GLLB-SC run on Ge1 O4 Ti1 (No. 47), +1% uniaxial strain along [100] finished: average electron effective mass = 0.50 m_0
DFT (LDA) run on Al3PAs2 (I-4m2) (remark: doubtful) finished: average electron effective mass = 0.34 m_0
DFT-PBE run on ordered In0.25Al0.75As (No. 215), +2.25% uniaxial strain along [001], other dimensions held finished: average electron effective mass = 0.07 m_0
PBE+D3(BJ) run on As1 Br4 N2 P1 (No. 8) finished: average electron effective mass = 2.95 m_0
DFT-PBE run on ordered Ba0.5Ca0.5HfO3 (No. 123) finished: average electron effective mass = 0.49 m_0
mBJ run on Ba1 Hf2 O6 Sn1 (No. 123) finished: average electron effective mass = 0.78 m_0
DFT-PBEsol run on ordered Cd0.75Zn0.25Se (No. 156), +3% shear strain between [11-20] and [1-100] finished: average electron effective mass = 0.05 m_0
DFT-r2SCAN run on B3 N2 P1 (No. 44), -0.8% uniaxial strain along [100] finished: average electron effective mass = 0.33 m_0
DFT (LDA) run on ordered AlAs0.5Sb0.5 (No. 156), -1% uniaxial strain along [1-100] finished: average electron effective mass = 0.20 m_0
DFT (LDA) run on CsBa2PI2 (P-6m2), +3.38% shear strain between [0001] and [11-20] finished: average electron effective mass = 0.37 m_0
DFT (LDA) run on PX-phase PbTiO3, +2% uniaxial strain along [001] finished: average electron effective mass = 1.03 m_0
DFT-PBE run on Al2 Ga2 O8 Si1 (No. 12), -1.6% biaxial strain in the (001) plane finished: average electron effective mass = 0.38 m_0
DFT-r2SCAN run on O6 Pb1 Sr2 Zr1 (No. 225), at 7.5 GPa finished: average electron effective mass = 0.39 m_0
WC run on Ge1 Hf3 O8 (No. 5), +3.38% shear strain between [001] and [010] finished: average electron effective mass = 0.81 m_0
DFT-r2SCAN run on B1 In1 N2 (No. 160) finished: average electron effective mass = 0.19 m_0
r2SCAN+D3(BJ) run on CdSSe4 (Pmn21), -0.8% uniaxial strain along [100] finished: average electron effective mass = 1.08 m_0